Computed values

Cs2Y2S3Te (P3m1) ((0001) plane strained biaxially by -3%) was studied in DFT (r2SCAN), where its lowest Γ-point phonon frequency excluding acoustic modes (imaginary reported as negative) equals 39.24 cm-1, its average high-frequency dielectric constant equals 5.303 and its polarization-averaged long-wavelength refractive index equals 2.303.

SrMgAl4 (P6/mmm) (+1% uniaxial strain parallel to [11-20]) was studied in PET-MAD-S 1.6 (machine-learned potential), where its lowest Γ-point phonon frequency excluding acoustic modes (imaginary reported as negative) equals 103.6 cm-1.

ScGaZnO4 (R3m) ((0001) plane strained biaxially by +0.75%) was studied in DFT-PBEsol, where its lowest Γ-point phonon frequency excluding acoustic modes (imaginary reported as negative) equals 101.9 cm-1, its average high-frequency dielectric constant equals 4.471, its polarization-averaged long-wavelength refractive index equals 2.115 and its extraordinary minus ordinary refractive index equals -0.025.

Within rVV10, Mg2H2O3 (P-3m1) (-1% uniaxial strain parallel to [11-20]) is found to have a lowest Γ-point phonon frequency excluding acoustic modes (imaginary reported as negative) of 138.9 cm-1.

Within DFT (r2SCAN), FeCo2PtN (P4/mmm) is found to have a lowest Γ-point phonon frequency excluding acoustic modes (imaginary reported as negative) of 146.5 cm-1.

Within PET-OMat-S (machine-learned potential), Ba2Ir2RhAuB4 (C222) is found to have a lowest Γ-point phonon frequency excluding acoustic modes (imaginary reported as negative) of 66.99 cm-1.

Within DFT (r2SCAN), zinc-blende SiGe (F-43m) (sheared by +1.2% between the [001] and [110] axes) is found to have a lowest Γ-point phonon frequency excluding acoustic modes (imaginary reported as negative) of 412.8 cm-1, a directionally averaged lattice thermal conductivity κL at room temperature of 130.3 W/(m·K) and an isotopically pure lattice thermal conductivity κ_pure at room temperature, averaged over x, y and z of 195.8 W/(m·K).

Within DFT-PBEsol, AlSiCN (P3m1) ((0001) plane strained biaxially by -1.2%) is found to have a lowest Γ-point phonon frequency excluding acoustic modes (imaginary reported as negative) of 239.7 cm-1, an average high-frequency dielectric constant of 5.809, a polarization-averaged long-wavelength refractive index of 2.410 and an extraordinary minus ordinary refractive index of 0.019.

KH2SI (Pmma) was studied in PET-OMat-S (machine-learned potential), where its lowest Γ-point phonon frequency excluding acoustic modes (imaginary reported as negative) equals 32.13 cm-1.

CdInGaSe2Te2 (C2) (under 4 GPa) was studied in r2SCAN+D4, where its lowest Γ-point phonon frequency excluding acoustic modes (imaginary reported as negative) equals 48.65 cm-1, its average high-frequency dielectric constant equals 7.995 and its polarization-averaged long-wavelength refractive index equals 2.828.

Cu2CdSnS2Se2 (Fmm2) was studied in PET-MAD-S 1.6 (machine-learned potential), where its lowest Γ-point phonon frequency excluding acoustic modes (imaginary reported as negative) equals 53.02 cm-1, its directionally averaged lattice thermal conductivity κL at room temperature equals 4.151 W/(m·K) and its isotopically pure lattice thermal conductivity κ_pure at room temperature, averaged over x, y and z equals 4.200 W/(m·K).

InMnO3 (P63/mmc) (at 3 GPa) was studied in DFT (r2SCAN), where its lowest Γ-point phonon frequency excluding acoustic modes (imaginary reported as negative) equals 88.23 cm-1.